DFT results

Co$_{2}$NiAl$_{2}$ in R3m by DFT-PBEsol -> single-crystal elastic constant C13 91.77 GPa, single-crystal elastic constant C33 345.1 GPa, single-crystal elastic constant C44 77.94 GPa, largest on-site spin moment 0.954 μ_B, isotropic Poisson ratio (VRH) 0.312, longitudinal wave speed c$_{L}$ in a polycrystal 6.532 km s⁻¹
Sc$_{2}$ZrIn in P4/mmm by WC -> single-crystal elastic constant C13 68.49 GPa, single-crystal elastic constant C33 91.40 GPa, single-crystal elastic constant C44 76.82 GPa, isotropic Poisson ratio (VRH) 0.268, longitudinal wave speed c$_{L}$ in a polycrystal 4.930 km s⁻¹, shear sound speed (polycrystalline) 2.775 km s⁻¹
Ni5Co2Sn in I4/mmm by DFT-PBEsol -> single-crystal elastic constant C13 169.2 GPa, single-crystal elastic constant C33 272.1 GPa, single-crystal elastic constant C44 113.3 GPa, largest on-site spin moment 1.717 μ_B, isotropic Poisson ratio (VRH) 0.313, longitudinal wave speed c$_{L}$ in a polycrystal 5.776 km s⁻¹
Co$_{3}$Pt$_{4}$Cu in P4/mmm by DFT-PBEsol -> single-crystal elastic constant C13 186.3 GPa, single-crystal elastic constant C33 323.2 GPa, single-crystal elastic constant C44 132.5 GPa, largest on-site spin moment 1.910 μ_B, isotropic Poisson ratio (VRH) 0.301, longitudinal wave speed c$_{L}$ in a polycrystal 4.910 km s⁻¹
VRh$_{2}$ in I4/mmm by DFT-r2SCAN -> single-crystal elastic constant C13 207.4 GPa, single-crystal elastic constant C33 363.6 GPa, single-crystal elastic constant C44 125.5 GPa, isotropic Poisson ratio (VRH) 0.335, longitudinal wave speed c$_{L}$ in a polycrystal 5.968 km s⁻¹, shear sound speed (polycrystalline) 2.971 km s⁻¹
palladium monoselenide in R-3m, cell parameters taken from PtSe by r2SCAN+rVV10 -> single-crystal elastic constant C13 38.29 GPa, single-crystal elastic constant C33 59.00 GPa, single-crystal elastic constant C44 16.32 GPa, isotropic Poisson ratio (VRH) 0.364
Pb$_{2}$GeI$_{6}$ in R-3m by rev-vdW-DF2 -> single-crystal elastic constant C13 9.12 GPa, single-crystal elastic constant C33 20.06 GPa, single-crystal elastic constant C44 6.84 GPa, isotropic Poisson ratio (VRH) 0.280
NiSi in P4/mmm by DFT-PBEsol -> single-crystal elastic constant C13 179.8 GPa, single-crystal elastic constant C33 246.4 GPa, single-crystal elastic constant C44 11.89 GPa, isotropic Poisson ratio (VRH) 0.435, longitudinal wave speed c$_{L}$ in a polycrystal 5.944 km s⁻¹, shear sound speed (polycrystalline) 2.018 km s⁻¹